Simulation summary

- Mo((CH3)3CNH)(NH3) adsorbed on Mo/N-terminated β-Mo2N(001): RPBE//rev-vdW-DF2 (remark: the same calculation in rev-vdW-DF2 missed its lab check) formation energy relative to Mo(s), CH4(g), NH3(g) and H2(g) 3.99 eV